First-principles data

At the SevenNet-0 (machine-learned potential) level, Ce2OS3 [Pn-3m] (remark: doubtful: the cell and its end members may not have kept one structure) shows a ΔH_mix relative to CeO2 (Fm-3m) and CeS2 (Fm-3m) of 282 meV atom⁻¹.